Computed values

formula  symmetry  functional  remark  enthalpy of mixing ΔH_mix from the P-6m2 end members RuSi and MoSi [meV per atom]
RuMoSi2  Pmm2, #25  GGA-PBE  doubtful: it includes the strain energy of another functional's geometry  -37.85